First-principles data

Crystal	Method	Remark	Shortest adsorbate-to-substrate F–Ti bond distance [angstrom]	Nearest-neighbor distance from adsorbate Si to surface Si [angstrom]	Shortest adsorbate-to-substrate Si–Ti bond distance [angstrom]	Shortest adsorbate-to-substrate I–Ti bond distance [angstrom]	Shortest adsorbate-to-substrate I–Si bond distance [angstrom]	Maximum F–Si bond distance in the adsorbate [angstrom]
SiF$_{2}$I$_{2}$ on Si/Ti-terminated Ti$_{5}$Si$_{3}$(0001)	rev-vdW-DF2	the program warned about an electronic state; an adsorbate has partly split	2.19	2.67	2.71	2.73	3.12	1.74